Formula  Space group  Theory  Main component V_zz of the EFG tensor at La [×10²¹ V/m²]  EFG asymmetry (La)  abs(C_Q) for La [MHz]  Frequency of the uppermost La NQR line [MHz]  Main component V_zz of the EFG tensor at As [×10²¹ V/m²]  EFG asymmetry (As)
LaAsTe  Pnma  r²SCAN+rVV10  -1.62  0.38  8.05  1.70  -30.2  0.38